| formula | case | method | remark | result |
|---|---|---|---|---|
| amorphous InGaZnO4 | Ga atom (neighbours O at 1.84, 1.84 and 1.90 Å; nearest metal Zn at 3.03 Å; 1.73 Å from the defect) with the most spin in its sphere at an O vacancy (charge +1; the missing O was bonded to 1 Ga and 2 Zn; nearest metals Ga at 1.7 Å, Zn at 2.1 Å, Zn at 2.4 Å, Ga at 3.2 Å and Ga at 3.4 Å) | HSE06 on r2SCAN geometries | not checked against measurements; a learned potential made the glass; it may ionize in a larger cell; this method's Ga and In couplings were 30 to 70% too small in two measured radicals; the isotropic part lacks core polarization; this form is never the stable one in HSE06 | isotropic ⁶⁹Ga hyperfine interaction A_iso 2123 MHz; principal hyperfine parameter Aii(⁶⁹Ga), smallest by absolute value 2057 MHz; principal ⁶⁹Ga hyperfine coupling constant of intermediate magnitude 2057 MHz; largest-magnitude principal value of the ⁶⁹Ga hyperfine tensor 2254 MHz |
| amorphous gallium zinc oxide with an atomic Ga:Zn ratio of 5:1 | O atom (neighbours Ga at 1.78 Å (which has 4 O), Ga at 1.82 Å (4 O); 2.51 Å from the defect) at an O vacancy holding two H (charge +1; as unbonded H and H on metal; the missing O was bonded to 3 Ga; nearest metals Ga at 1.7 Å, Ga at 2.1 Å, Ga at 2.5 Å, Ga at 3.0 Å and Ga at 3.4 Å) | DFT-r2SCAN | a learned potential made the glass; this form is never the stable one in HSE06 | s-projected atomic spin population (PAW sphere) 0.002 electrons; p-orbital spin population in the atom's PAW sphere 0.067 electrons |
| otherwise uncovered silicon (001) surface with 2×1 periodicity | reaction CH2* → CH* + H* (decomposition of an adsorbed fragment; the group's H moves to a surface Si atom that is bonded to its site) bridging neighbouring atoms of two dimers in one row (Si and Si), surface supercell of 2.36 nm² | transition-state theory on rev-vdW-DF2//r2SCAN+rVV10 | r2SCAN+rVV10 missed its lab check on barriers; a state with two lone dangling bonds may have a lower, spin-polarized form | log10[k(400 °C)/s⁻¹] 1.1; log10[k(600 °C)/s⁻¹] 3.9; log10[k(800 °C)/s⁻¹] 5.7; log10[k(1000 °C)/s⁻¹] 6.9 |
| gas-phase dissociative ionization e⁻ + tBuOH → OtBu + H⁺ + 2 e⁻ | parent molecule: tert-butanol | r2SCAN-D4//ωB97X-D3(BJ) | - | thermochemical threshold Eth(0 K) 17.85 eV |